According to DFT-r2SCAN, HfPd14Cu (space group P4/mmm) has an absolute value of the nuclear quadrupole coupling constant of copper of 4.41 MHz and a highest-frequency Cu NQR line of 2.21 MHz.

According to r2SCAN+U, K₃PuO₄(OH)₂·2H₂O (space group P2₁/c) has a calculated Eg^dir of 2.27 eV and a calculated fundamental gap including spin–orbit effects of 1.85 eV.

According to DFT-r2SCAN, RhAu4 (space group I4/m) has a volume of 16.7 Å³/atom.

At the DFT-r2SCAN level, YAsS (space group I4/mmm) shows a modulus of elasticity in shear of 60.5 GPa, an elastic modulus of 149 GPa, a transverse contraction ratio of 0.23, a mass density of 5.22 g/cm3, a bulk modulus of 92.0 GPa and a universal elastic anisotropy (AU) of 0.39.

According to DFT-r2SCAN, BaMg(SeO₄)₂ (space group R3̄) has a bulk/shear modulus ratio of 1.59, a speed of longitudinal sound waves of 4.59 km/s, a S-wave velocity VS of 2.68 km/s, an average acoustic velocity of 2.98 km/s, a T_Debye of 370 K and a minimum lattice thermal conductivity of 0.96 W/m·K.

According to DFT-r2SCAN, MgIr₂Ge₂ (space group P4/nmm) has a small-sphere absorption in water over the 400–700 nm range of 17 μm²/μm³ and a small-sphere absorption in water over the 700–1350 nm range of 5.4 μm²/μm³.

At the DFT-r2SCAN level, Y₃ZnIn₃ (space group C2/m) shows an In 5p PDOS per atom integrated over occupied states of 2.6 and a centre of gravity of the occupied In 5p states with respect to the Fermi energy of -2.03 eV.

At the DFT-r2SCAN level, Hf₃Co₂NiGa₃ (space group P6̄2m) shows a Ga 4s PDOS per atom integrated over occupied states of 1.1, a centre of gravity of the occupied Ga 4s states with respect to the Fermi energy of -7.02 eV, a Ga 4p PDOS per atom integrated over occupied states of 2.5 and a centre of gravity of the occupied Ga 4p states with respect to the Fermi energy of -3.07 eV.

At the DFT-r2SCAN level, ZrTi₇Co₅ (space group Imm2) shows a principal EFG component Vzz at the Zr site of -2.33 ×10²¹ V/m², an EFG asymmetry parameter η at the Zr site of 0.04, an absolute value of the nuclear quadrupole coupling constant of zirconium of 9.93 MHz and a highest-frequency Zr NQR line of 2.98 MHz.

According to DFT-r2SCAN, Rh5Ge7 (space group I4mm) has a ΔEf of -0.40 eV/atom.

At the r2SCAN+rVV10 level, PbIn₂UCl₈ (space group P2/m) shows a local magnetic moment on U of 1.88 Bohr magnetons.

At the r2SCAN+rVV10 level, C₁₉H₁₄N₂O₂ (space group P1̄) shows a Bader volume averaged over C sites of 10.2 Å³, a Bader volume averaged over H sites of 6.4 Å³, a Bader volume averaged over O sites of 18.3 Å³ and a Bader volume averaged over N sites of 13.3 Å³.

According to DFT-r2SCAN, ScHf₂Pd₄Si₄ (space group Immm) has a Si 3p PDOS per atom integrated over occupied states of 3.0 and a centre of gravity of the occupied Si 3p states with respect to the Fermi energy of -3.72 eV.

At the DFT-r2SCAN level, La₃FeAu (space group C2/m) shows a calculated fundamental gap including spin–orbit effects of 0.00 eV.

According to DFT-r2SCAN, Ca₂RuRhSi₂ (space group P4̄m2) has a Ca 3d PDOS at EF (states/eV/Ca atom) of 0.52, a Ru 4d PDOS at EF (states/eV/Ru atom) of 0.45, a Rh 4d PDOS at EF (states/eV/Rh atom) of 0.26 and a Si 3p PDOS at EF (states/eV/Si atom) of 0.30.

At the DFT-r2SCAN level, SrLaAgAu (space group Amm2) shows a width of the hyperbolic frequency range of 0.00 eV and an average interband contribution to Im(ε) in the 800–2500 nm range of 37.

According to DFT-r2SCAN, Zr₅VRu₄ (space group P4/mmm) has a largest sphere-integrated spin magnetisation of 2.42 Bohr magnetons.

At the DFT-r2SCAN level, Y3Ni2Si2 (space group Immm) shows a volume of 20.1 Å³/atom.

According to r2SCAN+U, MgV₄O₈ (space group C2) has a bulk/shear modulus ratio of 2.21, a speed of longitudinal sound waves of 7.23 km/s, a S-wave velocity VS of 3.84 km/s, an average acoustic velocity of 4.29 km/s, a T_Debye of 571 K and a minimum lattice thermal conductivity of 1.7 W/m·K.

At the r2SCAN+U level, BaFe₂(P₂O₇)F₂ (space group Pmmn) shows a modulus of elasticity in shear of 36.1 GPa, an elastic modulus of 94.9 GPa, a transverse contraction ratio of 0.31, a mass density of 4.08 g/cm3, a bulk modulus of 82.0 GPa and a universal elastic anisotropy (AU) of 0.38.

At the r2SCAN+rVV10 level, AmCl₅ (space group P1̄) shows a hole effective mass at 7° from the b axis of 1.1 m_e and a hole effective mass mh* at 2° from [100] of 2.3 m_e.

At the DFT-r2SCAN level, VCo₂Ni₅ (space group Fmm2) shows a maximum ρλ over the transport axes of 14.7 ×10⁻¹⁶ Ω m² and a degree of spin polarization of the current of 11 %.

According to r2SCAN+rVV10 shifted to the HSE06 gap, K₃Sc₃NpTe₈ (space group R3̄m) has a calculated offset of the absorption onset above the band gap of 0.59 eV, an absorption threshold for vertical transitions at α = 10 μm⁻¹ of 1.86 eV, a direct contribution to the absorption coefficient at 589 nm of 12 per μm and a limiting efficiency of a 0.5-micrometre-thick solar cell based on the direct absorption spectrum of 17.7 %.

According to r2SCAN+rVV10, RhPS₄ (space group P1̄) has a VB1–VB2 splitting of 0.01 eV.